crystal; symmetry; system; theory; remark; result
TiN(111) with a complete NH monolayer at the would-be N positions; -; "Ti atom (in F3Ti; bonded to 3 F, and to N of the surface) of the adsorbed product of the step N-H* + TiF4 → N-TiF3* + HF, coverage 1.08 per nm²"; r²SCAN on r²SCAN+rVV10 geometries; "an idealized termination; the product may have lower forms"; "Bader charge of Ti (ground state) 2.24 e; Bader charge of Ti (with the core hole, counting its charge) 1.91 e; adsorbate's gain of Bader electrons with the core hole (which overstates the charge transfer) 1.22"
hydroxylated (111) surface of bixbyite-type Y₂O₃ with a bridging OH coverage of 3.1 nm⁻²; -; "Ti atom (in Cl3Ti; bonded to 3 Cl, and to 2 O of the surface) of the adsorbed product of the step O-H* + TiCl4 → O-TiCl3* + HCl, coverage 0.52 per nm²"; r²SCAN on r²SCAN+rVV10 geometries; "the product may have lower forms; less sure, as electrons probably drifted into a level that the hole pulls down"; "Bader charge of Ti (with the core hole, counting its charge) 1.85 e; adsorbate's gain of Bader electrons with the core hole (which overstates the charge transfer) 0.77"
single Ti adatom on free-standing pristine monolayer h-BN under 6% biaxial tensile strain; -; where it lands; r²SCAN+rVV10; -; "Bader charge of Ti 0.48 e; Hirshfeld moment of Ti 3.10 μB; net spin moment 4 μB; shortest Ti-N distance 2.46 Å; shortest Ti-B distance 2.47 Å"
clean α-Al₂O₃(0001) slab; -; Ti atom (bonded to 4 I, and to 3 O of the surface) of intact adsorbed TiI4, coverage 0.73 per nm²; r²SCAN on r²SCAN+rVV10 geometries; "partly dissociated, with a bond stretched by over 18%; at best metastable, as a reacted form is lower"; Bader charge of Ti (ground state) 1.96 e
bare anatase TiO2(101); -; "surface Ti atom (bonded to 5 O, and to Cl of the adsorbate; 0.7 Å below the adsorbate-free surface's top heavy atom; one of 2 alike) beside intact adsorbed TaCl5, coverage 0.86 per nm²"; r²SCAN on r²SCAN+rVV10 geometries; -; Bader charge of Ti (ground state) 2.28 e
MoC; P6̄m2; single additional Ti atom, having taken the site of one Mo, which it pushed off; r²SCAN; -; "Bader charge of Ti 1.53 e; magnetic moment of Ti 0 μB; relaxation volume 17.6 Å³; shortest Ti-C distance 2.04 Å; shortest Ti-Mo distance 2.31 Å"
bare Ir(111); -; Ti atom (bonded to 4 O) of intact adsorbed Ti(OiPr)4, coverage 0.63 per nm²; r²SCAN on r²SCAN+rVV10 geometries; -; "Bader charge of Ti (ground state) 2.17 e; Bader charge of Ti (with the core hole, counting its charge) 1.83 e; adsorbate's gain of Bader electrons with the core hole (which overstates the charge transfer) 1.08"
clean Rh(111); -; Ti atom (bonded to 4 I, and to 4 Rh of the surface) of intact adsorbed TiI4, coverage 1.01 per nm²; r²SCAN on r²SCAN+rVV10 geometries; "partly dissociated, with a bond stretched by over 18%; at best metastable, as a reacted form is lower"; "Bader charge of Ti (ground state) 1.40 e; Bader charge of Ti (with the core hole, counting its charge) 1.05 e; adsorbate's gain of Bader electrons with the core hole (which overstates the charge transfer) 1.23"